With r2SCAN+rVV10, we obtain for MgNi<sub>5</sub>As<sub>4</sub> (Amm2) a total magnetic moment per atom of 0.00 μB/atom.
With r2SCAN+U, we obtain for HoCdMnScO<sub>6</sub> (P2<sub>1</sub>/c) (remark: 4f moments left out) a total magnetic moment per atom of 0.00 μB/atom.